hexagonal La$_{2}$O$_{3}$(0001) surface with a hydroxyl density of 10.0 OH/nm², tricarbonyl(trimethylenemethane)ruthenium adsorbed, surface cell area 1.20 nm²
functional: r2SCAN+rVV10
remark: includes a rearrangement of the surface; the slab has a lower form; the surface has many forms, and lower ones may exist
shortest distance from the molecule's H to the surface's La: 3.03 Å
net Bader charge of the adsorbed molecule: -0.04 e

Si0.5Ge0.5(100), with OH on each dimer's Si and H on its Ge, on alternate sides of the row, reaction Ru(EtCp)2 → Ru(EtCp)* + EtCp* (with further changes of bonds, opening one of the surface's Si-Ge bonds; Ru(EtCp)2 = bis(ethylcyclopentadienyl)ruthenium), 1.22 nm² cell
functional: rev-vdW-DF2//r2SCAN+rVV10
remark: not checked against measurements; one random arrangement of the alloy
reaction energy (from the separated reactants to the adsorbed products): 0.75 eV

TiN(111) ending in a complete oxygen layer at the would-be nitrogen sites, with every third O atom bonded to H, tetraisopropoxohafnium adsorbed, 1.62 nm² supercell, gas pressure 10 Pa
functional: transition-state theory on optB88-vdW//r2SCAN+rVV10
remark: not checked against measurements
log10 of the equilibrium fractional coverage by the intact molecule, ignoring reactions (250 °C): 0.0

amorphous Ta$_{2}$O$_{5}$ at an OH density of 4.7 per nm² on which Ru(dmpd)2 has reacted with a surface O-H* to give O-Ru(dmpd)* and Hdmpd, H2 adsorbed, surface cell area 1.27 nm²
functional: transition-state theory on optB88-vdW//r2SCAN+rVV10
remark: not checked against measurements; one patch of a glass that a learned potential made; the precursor's own reaction is doubtful; the reference surface relaxed to a lower form; the slab has a lower form
log10 of the rate constant of molecular desorption in s⁻¹ (150 °C): 12.7

amorphous HfO$_{2}$ with 6.7 OH/nm², reaction O-H* + Hf(MeCp)2Me(OMe) → O-Hf(MeCp)2Me* + MeOH (Hf(MeCp)2Me(OMe) = methoxo(methyl)bis(methylcyclopentadienyl)hafnium) at a full inhibitor layer of ethanol (bound by EtOH + OH* → C2H5O* + H2O; 5.9 per nm²), surface cell area 1.19 nm²
functional: ωB97M-V//r2SCAN+rVV10
remark: not checked against measurements; a surface atom is drawn up, over an unknown barrier; one patch of a glass that a learned potential made
reaction energy (from the separated reactants to the adsorbed products): 1.22 eV

bare (100)-oriented Ge surface reconstructed into a p(2×2) pattern of tilted dimers, reaction Si3H8 → SiH(SiH3)2* + H*, surface cell area 1.28 nm²
functional: rev-vdW-DF2//r2SCAN+rVV10
remark: not checked against measurements
reaction energy (from the separated reactants to the adsorbed products): -1.66 eV

W(110) (clean surface), reaction [C4H10Si]H* + HfCl4 → [C4H10Si]HfCl3* + HCl at a full inhibitor layer of butylsilane (bound by SiH3(nBu) → SiC4H11* + ½ H2; 4.7 per nm²), less one molecule per cell,, surface cell area 1.48 nm²
functional: r2SCAN+rVV10
remark: not checked against measurements; the reference layer relaxed to a lower form; the top may be a constrained point on the way into the layer
transition-state energy (relative to the separated reactants): -0.09 eV

dried amorphous SiO2, with strained, exposed Si and 1.4 free OH per nm², reaction RuCp2 → Ru(C5H5)* + C5H5* (opening one of the surface's Si-O bonds; RuCp2 = bis(cyclopentadienyl)ruthenium), 1.45 nm² cell
functional: r2SCAN+rVV10
remark: one patch of a glass that a learned potential made; the slab has a lower form
length of the new Ru-O bond in the product: 1.92 Å
length of the new C-Si bond in the product: 1.87 Å

bare Co(0001), reaction Ru(EtCp)2 → Ru(EtCp)* + EtCp* (Ru(EtCp)2 = bis(ethylcyclopentadienyl)ruthenium) at a full inhibitor layer of butylphosphonic acid (bound by BuPO3H2 → PC4H10O3* + ½ H2; 5.4 per nm²), less one molecule per cell,, 1.47 nm² cell, gas at 10 Pa
functional: transition-state theory on r2SCAN+rVV10
remark: not checked against measurements; a surface atom is drawn up, over an unknown barrier; from a constrained structure, not a true saddle; the final products' energy is unknown; with estimated vibrations
log10 of the net rate per site in s⁻¹, ignoring competing reactions (150 °C): -60.3
log10 of the net rate per site in s⁻¹, ignoring competing reactions (250 °C): -49.0
log10 of the net rate per site in s⁻¹, ignoring competing reactions (350 °C): -41.3

Ru(0001) (clean surface), reaction [C2H3O2]* + Ru(acac)2(CO)2 → [C2H3O2]Ru(acac)2(CO)* + CO (Ru(acac)2(CO)2 = bis(acetylacetonato)dicarbonylruthenium) at a full inhibitor layer of acetic acid (bound by AcOH → C2H3O2* + ½ H2; 7.6 per nm²), less one molecule per cell,, 1.57 nm² supercell, gas pressure 10 Pa
functional: transition-state theory on rev-vdW-DF2//r2SCAN+rVV10
remark: not checked against measurements; an unconfirmed saddle; the separated products may be too high; the top may be a constrained point on the way into the layer; with estimated vibrations
log10 of the net rate per site in s⁻¹, ignoring competing reactions (150 °C): -29.8
log10 of the net rate per site in s⁻¹, ignoring competing reactions (250 °C): -24.8
log10 of the net rate per site in s⁻¹, ignoring competing reactions (350 °C): -21.4

amorphous Al$_{2}$O$_{3}$ with 7.2 OH/nm², Mo(CO)6 adsorbed on a full inhibitor layer of trimethoxy(phenyl)silane (bound by SiPh(OMe)3 + H* → SiC8H11O2* + CH4O; 1.8 per nm²), less one molecule per cell,, surface cell area 1.11 nm²
functional: transition-state theory on optB88-vdW//r2SCAN+rVV10
remark: not checked against measurements; one patch of a glass that a learned potential made; the slab has a lower form; with estimated vibrations
Arrhenius activation energy of molecular desorption (250 °C): 0.95 eV
log10 of the rate constant of molecular desorption in s⁻¹ (150 °C): 6.0
log10 of the rate constant of molecular desorption in s⁻¹ (250 °C): 8.2
log10 of the rate constant of molecular desorption in s⁻¹ (350 °C): 9.7

bare Rh(111), reaction [C6H5N]H* + Ru(EtCp)2 → [C6H5N]Ru(EtCp)* + EtCpH (Ru(EtCp)2 = bis(ethylcyclopentadienyl)ruthenium) at a full inhibitor layer of aniline (bound by aniline → C6H6N* + ½ H2; 3.0 per nm²), 0.99 nm² cell
functional: optB88-vdW//r2SCAN+rVV10
remark: not checked against measurements; crowded by its periodic images; its electronic state is in doubt; r2SCAN+rVV10's magnetism here may be an artefact
activation barrier (from the adsorbed state): 2.48 eV

clean C54-TiSi$_{2}$(001) surface, reaction Mo(PhEt)2 → C16H19Mo* + H* (by C-H scission; Mo(PhEt)2 = bis(ethylbenzene)molybdenum), 1.57 nm² supercell, gas pressure 10 Pa
functional: transition-state theory on rev-vdW-DF2//r2SCAN+rVV10
remark: this method missed its lab check on sticking probabilities; a higher saddle may lie on the way; crowded by its periodic images; the adsorbed molecule has a nearly broken bond; the slab has a lower form
Arrhenius activation energy of the reaction from the adsorbed state (250 °C): 0.32 eV
log10 of the rate constant of the reaction from the adsorbed state in s⁻¹ (250 °C): 11.6

Cu(111) (clean surface), reaction HfCp2Me2 → Hf(C5H5)2Me* + Me* (HfCp2Me2 = bis(cyclopentadienyl)dimethylhafnium) at a full inhibitor layer of acetic acid (bound by AcOH → C2H3O2* + ½ H2; 6.7 per nm²), less one molecule per cell,, surface cell area 1.48 nm²
functional: rev-vdW-DF2//r2SCAN+rVV10
remark: not checked against measurements; an unconfirmed saddle; the inhibitors move aside, over an unknown barrier
transition-state energy (relative to the separated reactants): 1.19 eV
activation barrier (from the adsorbed state): 1.66 eV
shift of the transition-state energy by the inhibitor (inhibited less uninhibited surface, each at its best site): 1.17 eV

model of the native oxide film on cobalt, wurtzite CoO(0001) with bridging OH at a surface density of 5.7 nm⁻², tricarbonyl(trimethylenemethane)ruthenium adsorbed on a full inhibitor layer of 3-hexyne (bound by hexyne + H* → C6H11*; 2.8 per nm²), surface cell area 1.40 nm²
functional: rev-vdW-DF2//r2SCAN+rVV10
remark: not checked against measurements; this method nearly closes the oxide's gap
molecular adsorption energy (negative if bound): -0.31 eV

Mo(110) (clean surface), reaction MoO2Cl2 → MoO2Cl2* (between the inhibitors) at a full inhibitor layer of butanethiol (bound by BuSH → C4H9S* + ½ H2; 5.9 per nm²), less one molecule per cell,, 1.54 nm² supercell, gas pressure 10 Pa
functional: transition-state theory on rev-vdW-DF2//r2SCAN+rVV10
remark: not checked against measurements; from a constrained structure, not a true saddle; the adsorbed precursor is ionized, so this holds only at about one per cell; the top may be a constrained point on the way into the layer; with estimated vibrations
log10 of the rate constant of the reaction from the adsorbed state in s⁻¹ (400 °C): 9.3

hydroxylated monoclinic ZrO2(-111), with 4.5 bridging OH per nm², carrying the product of Ru(dmbd)(CO)3 → Ru(dmbd)(CO)2* + CO, reaction Ru(dmbd)(CO)2* + H2 → RuH(CO)2(dmbd·H)*, 1.33 nm² cell, gas at 10 Pa
functional: transition-state theory on r2SCAN+rVV10
remark: not checked against measurements; an unconfirmed saddle; with estimated vibrations
log10 of the prefactor of the reaction from the adsorbed state in s⁻¹ (250 °C): 12.8
log10 of the rate constant of the reaction from the adsorbed state in s⁻¹ (250 °C): 0.0

disordered RuO2 layer on Ru(0001), with 3.8 OH per nm² (a model of ruthenium's native oxide), H2O adsorbed on a full inhibitor layer of (dimethylamino)trimethylsilane (bound by SiMe3(NMe2) + H* → SiC3H9* + C2H7N; 2.5 per nm²), 1.57 nm² cell
functional: optB88-vdW//r2SCAN+rVV10
remark: r2SCAN+rVV10 missed its lab check on layers' densities and losses; its electronic state is in doubt; one patch of a glass that a learned potential made
molecular adsorption energy (negative if bound): -0.78 eV

bare TaN(100), cubic phase, distorted, reaction RuCpEt(CO)2 → C9H9O2Ru* + H* (by C-H scission, with the H going to the surface's N; RuCpEt(CO)2 = dicarbonyl(cyclopentadienyl)(ethyl)ruthenium), surface cell area 1.54 nm²
functional: RPBE//r2SCAN+rVV10
remark: not checked against measurements; a structure isn't fully relaxed; its electronic state is in doubt; the ideal slab's distortion is peculiar to this cell
reaction energy (from the separated reactants to the adsorbed products, with the surface annealed): 0.36 eV

bare NiAl(110) surface, reaction [C4H9S]* + MoCl5 → Cl* + [C4H9S]MoCl4 at a full inhibitor layer of butanethiol (bound by BuSH → C4H9S* + ½ H2; 6.5 per nm²), less one molecule per cell,, 0.92 nm² supercell, gas pressure 10 Pa
functional: transition-state theory on optB88-vdW//r2SCAN+rVV10
remark: not checked against measurements; a lower path may exist; each molecule is taken to wait as the bound ion; from a constrained structure, not a true saddle; the reference layer relaxed to a lower form; the top may be a constrained point on the way into the layer; with estimated vibrations
log10 of the reaction probability per collision (400 °C): -8.5